Computed values

When an O atom (bonded to 3 In at 2.09 to 2.16 Å) in amorphous mixed oxide of indium, gallium and zinc in the atomic proportions 3:2:1 (pristine, quenched model 4) is calculated with LAK on r²SCAN geometries (remark: such values missed their lab check; a learned potential made the glass), the ¹⁷O NMR quadrupolar coupling parameter C_Q is 2.81 MHz.